Calculated properties

HSE06 on r2SCAN geometries gives an O atom (bonded to 2 In, 1 Ga and 1 Zn; 2.48 Å from the defect) at interstitial H (charge -1; as H on metal; nearest metals Ga at 1.6 Å, Zn at 1.8 Å, In at 2.5 Å, Zn at 2.7 Å and Ga at 3.1 Å) in amorphous phase of In-Ga-Zn-O with 4:1:1 cation stoichiometry (remark: such values missed their lab check; a learned potential made the glass; usually not the lowest form at this charge; includes a lasting rearrangement of the glass) a C_Q (e²qQ/h) of ¹⁷O of 3.41 MHz. HSE06 on r2SCAN geometries predicts that an O atom (bonded to 1 In and 3 Zn; 3.67 Å from the defect) at an O vacancy holding one H (charge +1; as H on metal; the missing O was bonded to 1 In and 3 Zn; nearest metals Zn at 1.9 Å, Zn at 1.9 Å, In at 2.4 Å, Zn at 2.8 Å and In at 3.0 Å) in amorphous In-Zn-O with In:Zn = 1:2 (remark: such values missed their lab check; a learned potential made the glass; includes a lasting rearrangement of the glass) has a C_Q (e²qQ/h) of ¹⁷O of 2.28 MHz. r²SCAN gives an O atom (bonded to 2 Ga and 1 Zn; 3.82 Å from the defect) at an O vacancy with one H 4.2 Å away (charge -1; as H on metal; the missing O was bonded to 1 In and 3 Zn; the metals nearest to the vacant site are Ga at 1.5 Å, In at 1.8 Å, Zn at 2.5 Å, Zn at 2.6 Å and Zn at 3.3 Å) in amorphous phase of In-Ga-Zn-O with 1:1:4 cation stoichiometry (remark: such values missed their lab check; a learned potential made the glass; metals trap two of the electrons, and in HSE06 such forms are almost never as stable as charge +1) a C_Q (e²qQ/h) of ¹⁷O of 5.41 MHz and an asymmetry parameter η of the electric field gradient tensor of 0.33. HSE06 on r2SCAN geometries gives an O atom (of a hydroxyl; neighbours Zn at 2.00 Å (which has 4 O), Zn at 2.01 Å (4 O), Zn at 2.07 Å (5 O); H at 0.968 Å; 0.97 Å from the defect) at an O vacancy holding two H (charge +2; as one H on metal and a hydroxyl; the missing O was bonded to 3 In and 1 Zn; nearest metals Zn at 1.7 Å, In at 2.0 Å, In at 2.6 Å, In at 3.0 Å and In at 3.6 Å) in amorphous In-Zn oxide (In:Zn = 1:3) (remark: such values missed their lab check; a learned potential made the glass) a C_Q (e²qQ/h) of ¹⁷O of -6.41 MHz and an asymmetry parameter η of the electric field gradient tensor of 0.07. LAK on r2SCAN geometries gives an O atom (bonded to 2 In and 2 Ga; 3.72 Å from the defect) at an O vacancy holding two H (charge +2; as one H on metal and a hydroxyl; the missing O was bonded to 4 In; nearest metals In at 2.1 Å, In at 2.3 Å, In at 2.3 Å, In at 2.6 Å and Ga at 3.5 Å) in amorphous phase of In-Ga-Zn-O with 3:1:2 cation stoichiometry (remark: such values missed their lab check; a learned potential made the glass) a C_Q (e²qQ/h) of ¹⁷O of 3.35 MHz. HSE06 on r2SCAN geometries predicts that an O atom (bonded to 2 In and 1 Zn; 3.16 Å from the defect) at an O vacancy holding one H (charge +1; as H on metal; the missing O was bonded to 2 In and 2 Zn; nearest metals Zn at 1.8 Å, Zn at 2.0 Å, In at 2.1 Å, In at 3.0 Å and In at 3.7 Å) in amorphous In-Zn-O with In:Zn = 2:1 (remark: such values missed their lab check; a learned potential made the glass; includes a lasting rearrangement of the glass) has a C_Q (e²qQ/h) of ¹⁷O of 4.75 MHz. r2SCAN with semicore states gives an O atom (bonded to 1 In and 2 Ga at 1.84 to 2.24 Å) in amorphous In-Ga oxide (In:Ga = 1:5) (defect-free, quenched sample 3) (remark: such values missed their lab check; a learned potential made the glass) a C_Q (e²qQ/h) of ¹⁷O of 5.37 MHz. LAK on r2SCAN geometries gives an O atom (bonded to 3 In and 1 Zn at 2.02 to 2.29 Å) in amorphous In-Zn-O with In:Zn = 5:1 (sample 4, generated by quenching, no defect introduced) (remark: such values missed their lab check; a learned potential made the glass) a C_Q (e²qQ/h) of ¹⁷O of 0.86 MHz. LAK on r2SCAN geometries predicts that an O atom (bonded to 2 In and 2 Ga at 1.84 to 2.30 Å) in amorphous phase of In-Ga-Zn-O with 2:3:1 cation stoichiometry (sample 8, generated by quenching, no defect introduced) (remark: such values missed their lab check; a learned potential made the glass; the sign means little, as η is near 1) has a C_Q (e²qQ/h) of ¹⁷O of 3.21 MHz. LAK on r2SCAN geometries gives an O atom (bonded to 1 Ga and 2 Zn; 3.46 Å from the defect) at an O vacancy (charge 0; the missing O was bonded to 4 Zn; nearest metals Zn at 1.5 Å, Zn at 1.6 Å, Zn at 1.9 Å, Zn at 2.2 Å and Zn at 3.1 Å) in amorphous Ga-Zn-O with Ga:Zn = 1:2 (remark: such values missed their lab check; a learned potential made the glass) a C_Q (e²qQ/h) of ¹⁷O of 4.70 MHz. r²SCAN gives an O atom (bonded to 4 In; 2.59 Å from the defect) at interstitial H (charge -1; as H on metal; nearest metals In at 1.9 Å, In at 2.0 Å, Ga at 2.7 Å, In at 3.2 Å and In at 3.2 Å) in amorphous In-Ga-O with In:Ga = 3:1 (remark: such values missed their lab check; a learned potential made the glass; usually not the lowest form at this charge; includes a lasting rearrangement of the glass) a C_Q (e²qQ/h) of ¹⁷O of 2.59 MHz and an asymmetry parameter η of the electric field gradient tensor of 0.50. HSE06 on r2SCAN geometries predicts that an O atom (bonded to 2 In and 2 Ga; 3.48 Å from the defect) at interstitial H (charge -1; as a hydroxyl; nearest metals Ga at 2.5 Å, Ga at 2.5 Å, Ga at 2.8 Å, In at 2.8 Å and In at 3.0 Å) in amorphous phase of In-Ga-Zn-O with 1:2:1 cation stoichiometry (remark: such values missed their lab check; a learned potential made the glass; it may ionize in a larger cell; metals trap two of the electrons, and in HSE06 such forms are almost never as stable as charge +1; includes a lasting rearrangement of the glass) has a C_Q (e²qQ/h) of ¹⁷O of 1.15 MHz. LAK on r2SCAN geometries predicts that an O atom (bonded to 3 In and 1 Ga; 2.72 Å from the defect) at an O vacancy (charge +2; the missing O was bonded to 3 In; nearest metals In at 2.2 Å, In at 2.3 Å, In at 2.5 Å, In at 3.4 Å and In at 3.4 Å) in amorphous In-Ga-O with In:Ga = 2:1 (remark: such values missed their lab check; a learned potential made the glass) has a C_Q (e²qQ/h) of ¹⁷O of -2.33 MHz. LAK on r2SCAN geometries gives an O atom (bonded to 3 Zn; to 4 Zn without the defect; 3.80 Å from the defect) at an O vacancy (charge 0; the missing O was bonded to 4 Zn; nearest metals Zn at 1.5 Å, Zn at 1.8 Å, Zn at 1.9 Å, Zn at 2.5 Å and Zn at 3.3 Å) in amorphous Ga-Zn oxide (Ga:Zn = 1:5) (remark: such values missed their lab check; a learned potential made the glass) a C_Q (e²qQ/h) of ¹⁷O of -1.76 MHz. LAK on r2SCAN geometries gives an O atom (bonded to 3 Ga and 1 Zn at 1.88 to 2.20 Å) in amorphous Ga-Zn oxide (Ga:Zn = 5:1) (defect-free, quenched sample 4) (remark: such values missed their lab check; a learned potential made the glass) a C_Q (e²qQ/h) of ¹⁷O of 4.04 MHz. LAK on r2SCAN geometries predicts that an O atom (bonded to 2 Ga and 1 Zn; 2.87 Å from the defect) at interstitial H (charge +1; as a hydroxyl; nearest metals Ga at 2.3 Å, Zn at 2.6 Å, Zn at 2.6 Å, Ga at 3.1 Å and Zn at 3.1 Å) in amorphous Ga-Zn-O with Ga:Zn = 2:1 (remark: such values missed their lab check; a learned potential made the glass; the sign means little, as η is near 1) has a C_Q (e²qQ/h) of ¹⁷O of 4.55 MHz. LAK on r2SCAN geometries predicts that an O atom (bonded to 3 In and 1 Ga at 1.86 to 2.29 Å) in amorphous In-Ga-O with In:Ga = 1:1 (sample 8, generated by quenching, no defect introduced) (remark: such values missed their lab check; a learned potential made the glass) has a C_Q (e²qQ/h) of ¹⁷O of -1.88 MHz. r2SCAN with semicore states gives an O atom (bonded to 2 In and 2 Zn at 2.01 to 2.19 Å) in amorphous phase of In-Ga-Zn-O with 10:1:1 cation stoichiometry (sample 5, generated by quenching, no defect introduced) (remark: such values missed their lab check; a learned potential made the glass) a C_Q (e²qQ/h) of ¹⁷O of -3.28 MHz. LAK on r2SCAN geometries gives an O atom (bonded to 2 In and 1 Zn at 1.97 to 2.20 Å) in amorphous In-Ga-Zn oxide (In:Ga:Zn = 3:1:1) (defect-free, quenched sample 5) (remark: such values missed their lab check; a learned potential made the glass) a C_Q (e²qQ/h) of ¹⁷O of -3.91 MHz. r²SCAN predicts that an O atom (bonded to 2 Ga; 2.64 Å from the defect) at an O vacancy with one H 2.6 Å away (charge -1; as H on metal; the missing O was bonded to 4 Ga; the metals nearest to the vacant site are Ga at 1.5 Å, Ga at 1.8 Å, Ga at 2.3 Å, Ga at 2.3 Å and Ga at 3.3 Å) in amorphous-phase Ga2O3 (remark: such values missed their lab check; a learned potential made the glass; metals trap two of the electrons) has a C_Q (e²qQ/h) of ¹⁷O of -6.27 MHz and an asymmetry parameter η of the electric field gradient tensor of 0.29. r2SCAN with semicore states predicts that an O atom (bonded to 2 In and 1 Ga at 1.95 to 2.23 Å) in amorphous In-Ga oxide (In:Ga = 1:2) (defect-free, quenched sample 5) (remark: such values missed their lab check; a learned potential made the glass) has a C_Q (e²qQ/h) of ¹⁷O of 3.82 MHz. r²SCAN gives an O atom (bonded to 2 In and 1 Zn; to 2 In and 2 Zn without the defect; 1.91 Å from the defect) at an O vacancy (charge +2; the missing O was bonded to 2 In and 1 Ga; nearest metals Ga at 2.3 Å, In at 2.5 Å, In at 2.6 Å, Zn at 2.9 Å and In at 3.1 Å) in amorphous phase of In-Ga-Zn-O with 3:2:1 cation stoichiometry (remark: such values missed their lab check; a learned potential made the glass; the sign means little, as η is near 1) a C_Q (e²qQ/h) of ¹⁷O of -4.96 MHz and an asymmetry parameter η of the electric field gradient tensor of 0.98. LAK on r2SCAN geometries predicts that an O atom (bonded to 1 In and 3 Zn at 1.90 to 2.19 Å) in amorphous phase of In-Ga-Zn-O with 2:1:3 cation stoichiometry (sample 7, generated by quenching, no defect introduced) (remark: such values missed their lab check; a learned potential made the glass) has a C_Q (e²qQ/h) of ¹⁷O of -2.40 MHz. r²SCAN predicts that an O atom (bonded to 2 Ga and 1 Zn; 2.12 Å from the defect) at an O vacancy holding one H (charge +1; as H on metal; the missing O was bonded to 2 Ga and 1 Zn; nearest metals Ga at 1.8 Å, Zn at 2.0 Å, Ga at 2.8 Å, Zn at 3.3 Å and Ga at 3.5 Å) in amorphous phase of In-Ga-Zn-O with 1:3:2 cation stoichiometry (remark: such values missed their lab check; a learned potential made the glass; includes a lasting rearrangement of the glass) has a C_Q (e²qQ/h) of ¹⁷O of 5.15 MHz and an asymmetry parameter η of the electric field gradient tensor of 0.26.